First-principles data

RPBE at r²SCAN's lattice run on β-Si3N4 (P63/m), C on Si's site next to Ge on Si's site, charge +1, C1 symmetry finished: ⟨d(C–N)⟩ over 3 N neighbors of the defect C = 1.395 Å